Simulation summary

Crystal  Symmetry  Case  Method  Remark  Static k value
trigonal Li2SiF6  #162  in the Li2TiF6 lattice  r2SCAN  doubtful: two programs disagree under PBEsol  12.3
hexagonal LaCO3F  #189  -  r2SCAN  -  13.0
FrNa2AsO4  I-42m  -  r2SCAN  -  6.8
rhombohedral CaHOF  #160  -  r²SCAN+D4  -  5.1
rhombohedral Rb2AuI  #166  -  PBEsol  -  5.9
monoclinic InGaAl2P4  #8  -  PBEsol  -  11.9
pyrite-type CoPS  -  -  r2SCAN  -  20.6
rhombohedral SrClBr  #166  (11-20) in-plane biaxial strain of +0.5%  PBEsol  -  8.3
rhombohedral CsRbAuCl  #160  -  r2SCAN  -  5.7
tetragonal HfSiS4  #141  -  r2SCAN  -  13.8
half-Heusler HfCoBi  -  -  PBEsol  -  27.9
rhombohedral SrPbSn2O6  #146  -0.8% uniaxial strain parallel to [0001]  PBEsol  -  15.1
trigonal K3H2Br  #164  -  PBEsol+D3(BJ)-ATM  -  6.5
monoclinic Ba2Cu2Cd2S5  #12  -2% uniaxial strain parallel to [001]  r2SCAN  -  14.2
beta-ZrMo2O8  -  -1.6% uniaxial strain parallel to [010]  PBEsol  -  14.0
trigonal Cs2PdF6  #164  pressurized to 20 GPa  PBEsol  -  5.2
monoclinic Ba2CaWO6  #12  uniaxial strain ∥ [001]: +2%, transverse dimensions constant  r2SCAN  -  28.2
tetragonal ordered ZnS0.5Se0.5  #115  (001) in-plane biaxial strain of +2.4%  r2SCAN  -  9.4
hexagonal AgAlO2  #194  -  r2SCAN  -  10.0
monoclinic K4Pt2SeS3  #5  -  PBEsol  -  9.8
monoclinic Al2Ga2GeO8  #12  -  PBEsol  -  9.9
tetragonal Ba2Lu2O5  #123  pressurized to 8 GPa  PBEsol  -  45.2
RbLi2YCl6  R-3  at 4 GPa  r²SCAN+D3(BJ)-ATM  -  6.5
orthorhombic BaZnCdO3  #44  -  r2SCAN  -  35.8